Q: What does PET-OMAD-S+D3(BJ) (machine-learned potential) give for ordered CuGa₀.₅Al₀.₅Te₂ (I4̄, #82)?
A: The shear modulus (Hill average) is 21.86 GPa, the Young's modulus (Hill average) is 58.52 GPa, the elastic constant C11 is 77.74 GPa, the elastic constant C12 is 51.92 GPa, the elastic constant C13 is 51.69 GPa and the elastic constant C33 is 77.23 GPa.

Q: What does SevenNet-l3i5 (machine-learned potential) give for ordered Mg₀.₅Zn₀.₅Se (R3m, #160)?
A: The shear modulus (Hill average) is 16.58 GPa, the Young's modulus (Hill average) is 44.54 GPa, the elastic constant C11 is 73.78 GPa, the elastic constant C12 is 35.11 GPa, the elastic constant C13 is 31.62 GPa and the elastic constant C33 is 81.89 GPa.

Q: What does PET-OMAD-S (machine-learned potential) give for sodium lead chloride (Na₂PbCl₄) (Cmmm, #65)?
A: The shear modulus (Hill average) is 7.91 GPa, the Young's modulus (Hill average) is 19.90 GPa, the Poisson's ratio (Hill average) is 0.257, the longitudinal speed of sound in a polycrystal is 2.648 km/s, the transverse speed of sound in a polycrystal is 1.513 km/s and the elastic Debye temperature is 166.6 K.

Q: What does PET-MAD-S 1.6 (machine-learned potential) give for intermetallic Mg₆Pd₂Ga (P3̄m1, #164)?
A: The shear modulus (Hill average) is 20.75 GPa, the Young's modulus (Hill average) is 55.68 GPa, the elastic constant C11 is 110.4 GPa, the elastic constant C12 is 53.65 GPa, the elastic constant C13 is 24.71 GPa and the elastic constant C33 is 105.3 GPa.